- clean Si(001)-2×1 with rebonded SB steps, reaction SiH3Cl(g) → SiH2Cl* + H* (dissociative adsorption) at two neighbouring rebonded atoms at a step's foot (bare Si and bare Si), 4.73 nm² cell: transition-state theory on r2SCAN+rVV10 (remark: this method missed its lab check on barriers; the steps were kept buckled, though a level form with spins is lower in some methods) lg(k/s⁻¹), adsorbed state → TS, at 800 °C 11.3, lg(k/s⁻¹), adsorbed state → TS, at 1000 °C 11.4
- Cl-passivated Si(001)-2×1, reaction GeCl2(g) + Cl* → GeCl3* (insertion in a surface bond) at a surface Ge atom next to Si, 2.36 nm² cell: transition-state theory on rev-vdW-DF2//r2SCAN+rVV10 (remark: not checked against measurements) log10(k_f/s⁻¹) at 800 °C starting from the adsorbed pre-reaction complex 8.6, log10(k_f/s⁻¹) at 1000 °C starting from the adsorbed pre-reaction complex 9.1
- hydroxylated α-cristobalite SiO2(101) with 4.9 single silanols per nm², reaction O-Sn(NMe2)3* + H2O → O-Sn(NMe2)2(OH)* + HNMe2 (co-reactant's ligand exchange; following O-H* + Sn(NMe2)4 → O-Sn(NMe2)3* + HNMe2; the grafted Sn is bonded to one O of the surface), 1.63 nm² cell: transition-state theory on RPBE//r2SCAN+rVV10 (remark: r2SCAN+rVV10 missed its lab check on barriers; a barrierless path may exist; a lower path may exist; the products lie above the transition state) lg(k/s⁻¹), adsorbed state → TS, at 400 °C 8.7